formula	system	method	remark	base-10 logarithm of the TiN(100)-to-SiO2 uptake rate ratio at 150 °C	base-10 logarithm of the TiN(100)-to-SiO2 uptake rate ratio at 250 °C
clean TiN(100) versus amorphous SiO2 with a surface OH density of 4.1 per nm²	initial uptake of tetrakis(dimethylamido)molybdenum after the inhibitor (dimethylamino)trimethylsilane (100 Pa; a full layer wherever it stays), at 10 Pa precursor	transition-state theory on rev-vdW-DF2//r2SCAN+rVV10 (no better than guessing on published processes)	this method missed its lab check on sticking probabilities; first steps on ideal surfaces, not a film's selectivity; one patch of a glass that a learned potential made; the slab has a lower form; this approach missed its lab check on selectivity; uptake on SiO2 is rough; uptake on TiN(100) may be too high	37.4	31.9